First-principles data

According to DFT-r2SCAN, ZrY₂O₅ (space group Pnma) has a static permittivity of 20.3.
According to DFT-r2SCAN, KAg2SbS4 (space group I-42m) has a refractive indices for light polarised (across c) of 2.545 and a refractive indices for light polarised (along c) of 2.289.
According to r2SCAN+rVV10, chalcopyrite-ordered GaSb₀.₅As₀.₅ has a mean on site force constant (Ga) of 141 N/m, a mean on site force constant (Sb) of 163 N/m and a mean on site force constant (As) of 172 N/m.
At the DFT-r2SCAN level, CaAl2C2 (space group P-3m1) shows an electronic permittivity of 7.99, an ionic permittivity of 9.63, a refractive index of 2.83, a birefringence of 0.149, a reflectance below the gap of 0.228 and an electronic polarisability of 10.8 Å³ per formula unit.
According to r2SCAN+rVV10 and r2SCAN, AlInZnTe₄ (space group I4̄) has a largest longitudinal e of 0.15 C/m², a largest longitudinal d of 3.0 pC/N, a largest shear d of 7.3 pC/N, a size of hydrostatic d of 0.0 pC/N, a largest longitudinal g of 31.1 mV m/N and a largest thickness coupling k2 of 0.3 %.
According to r2SCAN with spin–orbit coupling, hole-type charge carriers in Sb₂TeSe₂ (space group R3m) (remark: The undoped crystal's own electrons and holes change the coefficient by 10 μV/K or more up to 10¹⁹ per cm³ at 600 K and up to 10²⁰ at 900 K, and the second set's often at heavier doping and lower temperature too. Those values hang on the gap, and on giving electrons and holes the same relaxation time. r2SCAN usually makes a gap too narrow. HSE06 gives these bands a gap of 0.32 eV) has a Seebeck coefficient at 300 K (doping 1e+18 per cm³) of 363 μV/K, a Seebeck coefficient at 300 K (doping 1e+19 per cm³) of 218 μV/K, a Seebeck coefficient at 300 K (doping 1e+20 per cm³) of 152 μV/K and a Seebeck coefficient at 300 K (doping 1e+21 per cm³) of 40 μV/K.
At the DFT-r2SCAN level, KNbP₂O₈ (space group C2/c) shows a highest phonon frequency of 1293 cm-1, a highest longitudinal phonon frequency at gamma of 1293 cm-1, a mean phonon frequency of 472 cm-1, a Debye temperature of the mean phonon frequency of 905 K, a widest phonon gap of 202 cm-1 and a zero point energy of 87.7 meV/atom.
At the r2SCAN with spin–orbit coupling level, electrons in half-Heusler LiZnAs (space group F-43m) shows a Seebeck coefficient at 900 K (doping 1e+18 per cm³) of -476 μV/K, a Seebeck coefficient at 900 K (doping 1e+19 per cm³) of -302 μV/K and a Seebeck coefficient at 900 K (doping 1e+20 per cm³) of -182 μV/K.
At the HSE06 with spin–orbit coupling level, mobile electrons in HfZnN₂ (space group P3m1) shows a Seebeck coefficient at 600 K (doping 1e+18 per cm³) of -780 μV/K, a Seebeck coefficient at 600 K (doping 1e+19 per cm³) of -582 μV/K, a Seebeck coefficient at 600 K (doping 1e+20 per cm³) of -384 μV/K and a Seebeck coefficient at 600 K (doping 1e+21 per cm³) of -190 μV/K.
According to PBEsol with spin–orbit coupling, HgSb₂ (space group P3̄m1) has a plasma energy of 5.8 eV, a root mean square Fermi speed of 1.01 ×10⁶ m/s, a coupling weighted logarithmic mean phonon energy of 6.9 meV, a coupling weighted root mean square phonon energy of 9.3 meV, a lambda times mean square phonon energy of 63 meV² and a phonon energy below which half of lambda lies of 6.7 meV.
At the r2SCAN+rVV10 level, CdHg₂S₃ (space group Cmc2₁) shows an energy above hull of 32 meV/atom, a cohesive energy of 2.40 eV/atom, a density of 6.64 g/cm³ and a formation energy with spin-orbit coupling of -0.398 eV/atom.
At the DFT-r2SCAN level, Ga7AlP8 (space group F-43m) shows a rms displacement along one axis at 298 K (Ga) of 0.083 Å, a rms displacement along one axis at 298 K (Al) of 0.083 Å and a rms displacement along one axis at 298 K (P) of 0.079 Å.
According to DFT-r2SCAN, wurtzite-kesterite ZnAg₂SiS₄ (remark: signs depend on the cell's orientation) has a piezoelectric stress coefficient (e11) of -0.33 C/m², a piezoelectric stress coefficient (e12) of 0.20 C/m², a piezoelectric stress coefficient (e13) of 0.20 C/m², a piezoelectric stress coefficient (e15) of 0.00 C/m², a piezoelectric stress coefficient (e24) of -0.01 C/m² and a piezoelectric stress coefficient (e26) of 0.17 C/m².
According to DFT-r2SCAN, BeCu₂SiSe₄ (space group I4̄2m) (at 300 K) has a lattice thermal conductivity within one 100 nm grain (a) of 4.4 W/(m K), a lattice thermal conductivity within one 100 nm grain (b) of 4.4 W/(m K) and a lattice thermal conductivity within one 100 nm grain (c) of 3.0 W/(m K).
According to DFT-r2SCAN, D03 W₃Ta has a rms displacement along one axis at 298 K (Ta) of 0.047 Å and a rms displacement along one axis at 298 K (W) of 0.047 Å.
At the DFT-r2SCAN level, Ca₂SiF₈ (space group C2/m) (at 600 K) shows a median free path (heat carriers) of 3.3 nm, a median speed (heat carriers) of 3.1 km/s and a median lifetime (heat carriers) of 0.94 ps.